crystal; space group; case; method; result
WMo2Al8; C2/m, monoclinic; -; r2SCAN; minimum atomic pair distance r_min 2.543 Å
Y6PdCu5; Cmmm, orthorhombic; -; PBEsol; DOS within ~0.4 eV of EF 0.687 states/eV per atom
In3Al2P3Sb2; Cm; (010) surface, 6.3 Å film; r2SCAN; surface formation energy 0.66 J m⁻²
Zr5Ru6Al; Immm, orthorhombic; V(Zr)^{0} (site 3 of 3), simulation box of 24 atoms; r2SCAN; "average outward movement of the atoms coordinating the defect site 0.083 Å; displacement d_max of the most displaced host atom 0.145 Å"
ruthenium monoboride (RuB); -; thin film exposing the (10-10) face, ≈12 Å thick, B → Ga substitution at the outermost B sites; MS0; DOS within ~0.2 eV of EF 0.413 states/eV per atom
BaRh2In; R-3m; (10-10) surface, 8.0 Å film; r2SCAN; WF 3.31 eV
SrNi2Ga2; I4/mmm, tetragonal; (101) slab, 11.5 Å thick; N12; DOS within ~0.2 eV of EF 0.571 states/eV per atom
Rh3Si; I4/mcm, tetragonal; (101) slab, 10.8 Å thick; LDA; DOS within ~0.2 eV of EF 0.983 states/eV per atom